DFT results

* 3C-SiC in F4̄3m, No. 216, complex of Si-site B and C-site B, 3C polytype, charge -1, spin 1/2, about C3v symmetry, nucleus: C with 1 B at 1.70 Å and 3 Si at 1.89 to 1.90 Å, 2.93 Å from the atom with the most spin, mean of 3 alike: hybrid DFT (HSE06) smallest-magnitude principal value of the ¹³C hyperfine tensor 8.29 MHz, ¹³C hyperfine tensor eigenvalue with the second-largest absolute value 8.99 MHz, largest-magnitude principal value of the ¹³C hyperfine tensor 22.9 MHz, core contribution to A_iso(¹³C) -4.39 MHz
* diamond (C), Si-vacancy complex, charge 0, spin 1, about D3d symmetry, nucleus: C with 4 C at 1.53 to 1.55 Å, 2.46 Å from the atom with the most spin, mean of 12 alike: hybrid DFT (HSE06) smallest-magnitude principal value of the ¹³C hyperfine tensor 2.59 MHz, ¹³C hyperfine tensor eigenvalue with the second-largest absolute value 2.70 MHz, largest-magnitude principal value of the ¹³C hyperfine tensor 6.82 MHz, core contribution to A_iso(¹³C) -1.41 MHz